First-principles data

Within DFT (LDA), a neutral Co vacancy (VCo) in Ti3Co2Ga3 in P31m, No. 157 (24-atom cell) is found to have a DOS near EF (about ±0.4 eV) of 0.673 states/eV per atom. Heusler Co2FeSi was studied in PBEsol+DMFT, where its largest persistent d-electron local moment in the paramagnet equals 2.484 μB and its largest instantaneous d-shell magnetic moment equals 2.697 μB. InAlSb2 in P-4m2, No. 115 was studied in PET-OMAD-S (machine-learned potential), where its cell volume per atom equals 32 Å^3/atom. Within DFT (r2SCAN), Y3Ge5 in P-62c, No. 190 is found to have a DOS near EF (about ±0.4 eV) of 0.285 states/eV per atom. Within DFT-PBEsol, Ag at the Cu position (AgCu) in SrCuIn3 in I4mm, No. 107 (1 in 5) is found to have a lattice constant a of 4.527 Å, a unit cell dimension c of 11.96 Å, a ⟨dNN⟩ (dopant site, 5-fold coordination) of 2.765 Å and a ΔV_atom/V_atom of 1.448 %. Ni at the Ru position (NiRu) in RuCoCuAl in F-43m, No. 216 (1 in 8) was studied in DFT (r2SCAN) (remark: doubtful: it includes the strain energy of another functional's geometry), where its substitution energy equals -0.6 eV. CoRh7Al8 in Fd-3m, No. 227 (far pair) was studied in optB88-vdW, where its DOS near EF (about ±0.4 eV) equals 0.367 states/eV per atom. Hf2MoSi2 in P4/mbm, No. 127 was studied in HISS, where its cell volume per atom equals 16 Å^3/atom. Within HISS, a (11-20)-oriented NaCuBrI surface in P3m1, No. 156 (4.3 Å film) is found to have a calculated direct band gap of 4.287 eV. Within DFT (r2SCAN), Mn substituting for Cr in Ba3Cr2O8 in R-3m (1 in 4) (remark: doubtful: it includes the strain energy of another functional's geometry) is found to have a substitution energy of 0.8 eV. Within DFT-PBEsol, Nb8Fe in Fmmm, No. 69 is found to have a lowest optical phonon frequency at Γ (imaginary shown as negative) of 119.3 cm-1. Within rVV10, Sb substituting for Te (site 1 of 4) in VTe2 in P-6m2 (12.5% Sb) is found to have a DOS near EF (about ±0.4 eV) of 0.687 states/eV per atom, a spin polarization P close to the Fermi level of -7.73 %, a total spin magnetic moment of the cell of 4.183 μB and a maximum spin magnetic moment on a single atom of 1.383 μB.